crystal	system	functional	remark	min. Ge-Ge bond distance [Å]	longest Ge-Ge bond distance [Å]	r(Ge_surf–Si_ads) [Å]
bare Ge(100), with buckled dimers (p(2×2))	surface Ge atom (bonded to 3 Ge, and to Si of the adsorbate; 0.4 Å below the adsorbate-free surface's top heavy atom) beside the adsorbed product of the step SiH3(NiPr2) → SiH3* + NiPr2*, coverage 0.78 per nm²	r2SCAN+rVV10	the product may have lower forms	2.46	2.51	2.38